DFT results

Calculations on MoNb (Imma, #74) with r²SCAN yield a ΔH_f of -0.13 eV atom⁻¹.
With r²SCAN, we obtain for In3Hg2Ag3Te8 (P-4, #81) a ΔH_f of -0.33 eV atom⁻¹.